{"formula": "atokite (SnPd3)", "case": "biaxial ε∥ = -3%, (111) plane", "xc": "GGA-PBEsol", "reflectance at 589 nm [%]": 67.41, "refractive index at 589 nm": 3.541, "extinction coefficient at 589 nm": 4.779, "refractive index at 193 nm": 1.606, "extinction coefficient at 193 nm": 1.785}
{"formula": "tetragonal Al3Mo2", "sg": "No. 139", "xc": "r²SCAN", "reflectance at 589 nm [%]": 55.42, "refractive index at 589 nm": 3.415, "extinction coefficient at 589 nm": 3.339, "refractive index at 193 nm": 2.051, "extinction coefficient at 193 nm": 2.945}
{"formula": "Au5Sn", "sg": "R32", "xc": "r²SCAN", "reflectance at 589 nm [%]": 71.97, "refractive index at 589 nm": 1.708, "extinction coefficient at 589 nm": 4.128, "extinction coefficient at 193 nm": 1.685}
{"formula": "tetragonal PdFeSc4", "sg": "No. 123", "xc": "GGA-PBEsol", "reflectance at 589 nm [%]": 48.30, "refractive index at 589 nm": 2.520, "extinction coefficient at 589 nm": 2.666, "refractive index at 193 nm": 0.932, "extinction coefficient at 193 nm": 2.160}
{"formula": "wurtz-stannite HgCu2SiSe4", "xc": "GGA-PBEsol", "reflectance at 589 nm [%]": 35.31, "refractive index at 589 nm": 3.678, "extinction coefficient at 589 nm": 0.927, "refractive index at 193 nm": 1.927, "extinction coefficient at 193 nm": 1.964, "onset of strong absorption (10 per μm) [eV]": 1.550}
{"formula": "rhombohedral Se (elemental selenium)", "sg": "No. 166", "case": "pressurized to 1.5 GPa", "xc": "revTPSS", "remark": "doubtful: the result may have an error that comes from the set-up or the analysis", "reflectance at 589 nm [%]": 43.70, "refractive index at 589 nm": 3.006, "extinction coefficient at 589 nm": 2.304, "experimental value": "Se (amorphous, glassy) at ambient pressure: refractive index 2.78 (at 589.3 nm)"}
{"formula": "tetragonal V2TaGe2", "sg": "No. 127", "case": "+2% axial strain in the [100] direction", "xc": "r²SCAN", "reflectance at 589 nm [%]": 53.25, "refractive index at 589 nm": 3.213, "refractive index at 193 nm": 2.398, "extinction coefficient at 193 nm": 2.523}
{"formula": "orthorhombic SbF3 (antimony(III) fluoride)", "sg": "No. 40", "xc": "HSEsol", "remark": "doubtful: the result may owe much to the strain of another method's geometry", "reflectance at 589 nm [%]": 6.998, "refractive index at 589 nm": 1.719, "refractive index at 193 nm": 2.391, "extinction coefficient at 193 nm": 1.415, "experimental value": "refractive index 1.667 (at 589 nm, greatest principal value)"}
{"formula": "cubic PtNi4Ti", "sg": "No. 216", "case": "pressurized to 10 GPa", "xc": "MGGAC", "reflectance at 589 nm [%]": 65.19, "refractive index at 589 nm": 3.313, "extinction coefficient at 589 nm": 4.412, "refractive index at 193 nm": 0.906, "extinction coefficient at 193 nm": 2.050}
{"formula": "tetragonal In5AgNi3", "sg": "No. 119", "xc": "GGA-PBEsol", "reflectance at 589 nm [%]": 56.39, "refractive index at 589 nm": 2.532, "extinction coefficient at 589 nm": 3.279, "refractive index at 193 nm": 0.777, "extinction coefficient at 193 nm": 1.867}
{"formula": "Pd4CuAgSn2", "sg": "P4/nmm", "xc": "r²SCAN", "remark": "doubtful: two programs disagree under PBEsol", "reflectance at 589 nm [%]": 58.44, "refractive index at 589 nm": 1.191}
{"formula": "tetragonal MgCd3S3Se", "sg": "No. 123", "xc": "SOGGA", "reflectance at 589 nm [%]": 30.21, "refractive index at 589 nm": 3.433, "extinction coefficient at 589 nm": 0.159, "refractive index at 193 nm": 1.599, "extinction coefficient at 193 nm": 1.882}
{"formula": "tetragonal PbCdSeTe", "sg": "No. 129", "case": "pressurized to 4 GPa", "xc": "MS-B86bl", "remark": "doubtful", "reflectance at 589 nm [%]": 54.90, "refractive index at 589 nm": 4.887, "extinction coefficient at 589 nm": 2.947}
{"formula": "orthorhombic Ni2CoTa", "sg": "No. 38", "xc": "TM", "reflectance at 589 nm [%]": 61.02, "refractive index at 589 nm": 4.739, "extinction coefficient at 589 nm": 3.962, "refractive index at 193 nm": 1.158, "extinction coefficient at 193 nm": 2.483}
{"formula": "CuAl2-type iron digermanide", "case": "ε = +1.5% along [001], all other strain components zero", "xc": "GGA-PBEsol", "reflectance at 589 nm [%]": 49.62, "refractive index at 589 nm": 3.938, "extinction coefficient at 589 nm": 2.623, "refractive index at 193 nm": 1.168, "extinction coefficient at 193 nm": 3.070}
{"formula": "tetragonal Rb2TeO2F4", "sg": "No. 87", "case": "-2.25% axial strain in the [100] direction", "xc": "GGA-PBEsol", "reflectance at 589 nm [%]": 5.628, "refractive index at 589 nm": 1.622, "extinction coefficient at 589 nm": 0.000, "refractive index at 193 nm": 1.504}